DFT results

Formula  Case  Method  Remark  ¹⁷O QCC (C_Q) [MHz]
amorphous In-Ga-Zn-O (In:Ga:Zn = 1:4:1)  O atom (bonded to 2 In and 1 Ga; 3.76 Å from the defect) at interstitial H (charge -1; as H on metal; nearest metals In at 1.8 Å, In at 3.0 Å, Ga at 3.1 Å, Ga at 3.2 Å and Ga at 3.2 Å)  HSE06 on r²SCAN geometries  such values missed their lab check; a learned potential made the glass; usually not the lowest form at this charge; includes a lasting rearrangement of the glass  4.65
a-In-Ga-O (cation ratio In:Ga = 1:5)  O atom (bonded to 1 In and 2 Ga; 3.86 Å from the defect) at interstitial H (charge -1; as H on metal; nearest metals Ga at 1.5 Å, Ga at 2.7 Å, Ga at 2.9 Å, In at 3.2 Å and Ga at 3.3 Å)  HSE06 on r²SCAN geometries  such values missed their lab check; a learned potential made the glass; usually not the lowest form at this charge; includes a lasting rearrangement of the glass  4.07